Calculated properties

gas-phase dissociative electron attachment e⁻ + HfF(NMe2)2 → HfF(NMe2) + NMe2⁻ | ωB97M-V//ωB97X-D3(BJ) (remark: not checked against measurements) | thermochemical reaction threshold ΔE(0 K) 3.25 eV
amorphous In-Zn oxide (In:Zn = 5:1), O atom (bonded to 4 In; 3.40 Å from the defect) at an O vacancy holding one H (charge +1; as H on metal; the missing O was bonded to 4 In; nearest metals In at 2.2 Å, In at 2.3 Å, In at 2.5 Å, In at 2.7 Å and Zn at 2.9 Å) | r²SCAN (remark: such values missed their lab check; a learned potential made the glass; the sign means little, as η is near 1) | ¹⁷O C_Q -2.93 MHz | quadrupole asymmetry parameter η 0.93
bare (100) face of TiN, tricarbonyl(2,3-dimethylbutadiene)ruthenium adsorbed on a full inhibitor layer of pyridine (bound by pyridine → C5H4N* + ½ H2; 4.5 per nm²), less one molecule per cell,, 1.78 nm² supercell, gas pressure 10 Pa | transition-state theory on r2SCAN+rVV10 (remark: not checked against measurements; its electronic state is in doubt; with estimated vibrations) | common logarithm of the fraction of sites occupied by the intact molecule at equilibrium at 250 °C, disregarding reactions -10.6
InGaZnO$_4$ (P2/m, no. 10), Ir substitutional on Ga, Ga and Zn ordered in rows, charge +3, spin 1/2, about Cs symmetry, nucleus: In with 6 O at 2.15 to 2.33 Å, 3.73 Å from the atom with the most spin | r2SCAN on HSE06 geometries (remark: the isotropic part lacks core polarization) | isotropic part of the ¹¹⁵In hyperfine interaction -10.5 MHz | ¹¹⁵In anisotropic HF coupling A$_{aniso}$ (A∥ = A$_{iso}$ + 2A_aniso) -0.19 MHz
interstitial N$_2$ in amorphous Ga-Zn-O (Ga:Zn = 5:1), vs. gas-phase N$_2$, Fermi level set to the CB edge, site by a void, relaxed structure for q = 0: N$_2$ molecule, zero metal coordination on each N | r²SCAN (remark: a learned potential made the glass; not checked against measurements; without dispersion; one site in one model) | formation energy of the defect in the 0 charge state 0.96 eV
erbium-doped Hf$_{0.5}$Zr$_{0.5}$O$_2$ in the polar Pca2_1 phase, Er on 6.25% of cation sites with compensating V_O on 1.56% of O sites, film orientation (001), biaxial strain -2%, alloy model: one Hf$_{15}$Zr$_{15}$Er$_2$O$_{63}$ SQS, domain state: single, tensor axes: 1 = long axis, 3 = P direction from the fluorite reference | r2SCAN+rVV10 | clamped-ion piezoelectric constant e33 0.64 C/m² | internal-strain part of the piezoelectric stress constant e33 -1.53 C/m² | C33 (clamped-ion) 450 GPa
Rh$_3$Te$_8$ (R$\bar{3}$, no. 148), r2SCAN-optimized geometry | r2SCAN + Boltzmann transport with a constant relaxation time (remark: this method missed its lab check on Hall coefficients for a constant mean free path; without dispersion, so weakly bound layers or chains may lie too far apart; so anisotropic that a polycrystal's value can lie far from the mean) | ordinary low-field Hall coefficient R$_H$ for B ∥ a at 295 K (negative for electrons) -12.1 ×10⁻¹⁰ m³/C | ordinary Hall resistivity per unit field ρ$_H$/B at 295 K for weak B along c (negative for electron-like conduction) -15.3 ×10⁻¹⁰ m³/C | direction-averaged ordinary low-field Hall coefficient R$_H$ at 295 K (negative for electrons) -13.2 ×10⁻¹⁰ m³/C
amorphous indium zinc oxide with an atomic In:Zn ratio of 1:1, O atom (bonded to 3 In and 1 Zn; 2.77 Å from the defect) at an O vacancy holding two H (charge 0; as two H on metals; the missing O was bonded to 2 In and 1 Zn; nearest metals Zn at 1.9 Å, In at 2.0 Å, In at 2.1 Å, In at 3.1 Å and In at 3.4 Å) | r²SCAN (remark: not checked against measurements; a learned potential made the glass; includes a lasting rearrangement of the glass; with the core hole its sign may differ) | O 1s binding energy shift without final-state effects, relative to the O average in the defect-free film 0.02 eV | O 1s BE shift (initial state only, same atom, defective minus pristine) 0.03 eV
CHNC(CH$_3$)NC/Ru(0001) adsorption system | rev-vdW-DF2 (remark: this method missed its lab check) | formation energy referenced to gas-phase CH$_4$, NH$_3$ and H$_2$ 4.21 eV
adsorbed Cl adatom on a free-standing single puckered layer of SnS | rev-vdW-DF2 (remark: one charge is never the lowest in HSE06 (negative U); its spin or shape changed in this method; such values missed their lab check) | ε(+/0) − E$_v$ 0.42 eV | E$_c$ − ε(+/0) 1.09 eV | CTL (+1/0) w.r.t. vacuum -4.37 eV
adsorbed CH$_3$C(O)CC(CH$_3$)O on Al-terminated RuAl(100) | rev-vdW-DF2 | smallest bond length between O of the adsorbate and Al of the surface 1.87 Å | smallest bond length between C of the adsorbate and Al of the surface 1.99 Å | maximum C–C bond distance in the adsorbate 1.51 Å | d(C–O) in the adsorbate 1.31 Å
lutetium-doped HfO$_2$ in the polar Pca2_1 phase, Lu on 12.5% of cation sites with compensating V_O on 3.12% of O sites, cell and ions relaxed to zero stress, single Hf$_{28}$Lu$_4$O$_{62}$ SQS cell, single-domain state, 1 along the long axis, 3 along P measured from the fluorite phase | LDA (remark: not checked against measurements) | stiffness tensor element c$_{44}$ 76 GPa | stiffness tensor element c$_{55}$ 67 GPa | stiffness tensor element c$_{66}$ 106 GPa
Mo(110) (clean surface), reaction [C4H4N]* + MoO2Cl2 → Cl* + [C4H4N]MoO2Cl* at a full inhibitor layer of pyrrole (bound by pyrrole → C4H4N* + ½ H2; 4.6 per nm²), supercell area of 1.54 nm² | optB88-vdW//r2SCAN+rVV10 (remark: not checked against measurements) | reaction energy from the separated reactants to the adsorbed products -0.39 eV
gas-phase DEA reaction BHFCl + e⁻ → BHF + Cl⁻ | ωB97M-V//ωB97X-D3(BJ) (remark: not checked against measurements) | thermochemical reaction threshold ΔE(0 K) 1.80 eV
aqueous reaction HCl + [Si(OH)3(OAl(OH)3)]⁻ → Si(OH)4 + [AlCl(OH)3]⁻, pure water as a continuum only, non-dissociated solutes at 1 mol/L | LC-ωPBE-D3(BJ)/SMD//B3LYP-D4 (remark: checked against only a few measurements) | change in Gibbs energy on reaction at 25 °C -28.0 kJ mol⁻¹
O-doped Σ5 (310)[001] symmetric tilt grain boundary in fcc Rh, interstitial segregant, 1.09 atoms/nm² of boundary | r2SCAN + Landauer transport (remark: this method missed its lab check on pure metals' clean boundaries; may not be converged) | added area-specific resistance vs. the undoped boundary 0.001 fΩ m² | specific resistance 0.526 fΩ m² | mean probability of electron backscattering at the interface 55.4 % | ballistic Landauer conductance per unit area 1.054 ×10¹⁵ S/m²